crystal	space group	method	result
PtCu2Al	P4/mmm	LDA	density of states within about 0.2 eV of the Fermi level 0.386 states/eV per atom; mean Fermi velocity 6.467 10⁵ m/s; shear modulus (Hill average) 70.50 GPa; Young's modulus (Hill average) 189.7 GPa; elastic constant C11 264.8 GPa; elastic constant C12 191.7 GPa
NbRu5Si4	P4/mmm	LDA	density of states within about 0.2 eV of the Fermi level 0.399 states/eV per atom